DFT results

formula	symmetry	case	functional	result
Mg4MnSTe4	I-4	(100) surface, 9.8 Å film	HSE06	theoretical band gap 1.86 eV
HfTaSe2Te2	Cm	sheet, 2 layers	HSE03	density of states within about 0.2 eV of the Fermi level 0.404 states/eV per atom